Relaxed structures from a DFT study of a free-standing 1.19 nm thick (111) film of Au (Fm-3m); 5 atomic layers, with 6.8 H atoms/nm² adsorbed in an ordered layer on the top face

They can include metastable forms, forms that only their symmetry keeps from distorting, and reference structures, such as a clean host or a free molecule. Many lattices were held, and may come from another functional.

A film (10 Au and 1 H atoms), relaxed in PBEsol:
11
Lattice="4.3776 2.5274 0 -1.4592 2.5274 0 0 0 24.5" pbc="T T F"
Au 0.014 3.377 7.583
Au 2.925 3.375 7.58
Au 0.012 0.008 9.916
Au 1.477 2.536 9.918
Au 0.016 1.694 12.225
Au 1.473 4.218 12.236
Au 1.453 0.841 14.557
Au 2.931 3.377 14.56
Au 1.427 2.509 16.883
Au 2.885 5.034 16.929
H -1.425 2.542 18.518

A film (10 Au and 1 H atoms), relaxed in PBEsol:
11
Lattice="4.3776 2.5274 0 -1.4592 2.5274 0 0 0 24.5" pbc="T T F"
Au 0.026 3.385 7.443
Au 2.944 3.384 7.445
Au -1.438 2.539 9.788
Au 1.48 2.539 9.777
Au 0.009 1.69 12.099
Au 1.452 4.208 12.095
Au 2.908 3.364 14.384
Au -0.001 3.369 14.453
Au -1.446 2.535 16.746
Au 1.397 2.491 16.895
H 1.477 4.222 17.61

A film (10 Au and 1 H atoms), relaxed in r2SCAN:
11
Lattice="4.3776 2.5274 0 -1.4592 2.5274 0 0 0 24.5" pbc="T T F"
Au 0.026 3.385 7.301
Au 2.949 3.387 7.309
Au -1.438 2.539 9.718
Au 1.483 2.54 9.702
Au 0.013 1.692 12.082
Au 1.456 4.21 12.078
Au 2.906 3.362 14.42
Au -0.003 3.368 14.501
Au -1.445 2.535 16.849
Au 1.384 2.483 17.055
H 1.479 4.224 17.72

A film (10 Au and 1 H atoms), relaxed in PBEsol:
11
Lattice="4.3776 2.5274 0 -1.4592 2.5274 0 0 0 24.5" pbc="T T F"
Au 1.48 0.854 7.438
Au 2.944 3.385 7.445
Au 0.018 0.01 9.782
Au 1.477 2.538 9.778
Au -0.002 1.683 12.093
Au 2.925 1.688 12.092
Au 1.46 0.843 14.395
Au 2.91 3.365 14.433
Au 4.355 2.514 16.778
Au 1.494 2.547 16.869
H 1.422 0.821 17.634

A film (10 Au and 1 H atoms), relaxed in r2SCAN:
11
Lattice="4.3776 2.5274 0 -1.4592 2.5274 0 0 0 24.5" pbc="T T F"
Au 1.483 0.856 7.299
Au 2.944 3.384 7.29
Au 0.018 0.011 9.7
Au 1.481 2.54 9.704
Au -0.005 1.682 12.063
Au 2.927 1.69 12.078
Au 1.44 0.831 14.421
Au 2.89 3.353 14.488
Au 4.358 2.516 16.886
Au 1.515 2.56 17.055
H 1.431 0.826 17.751
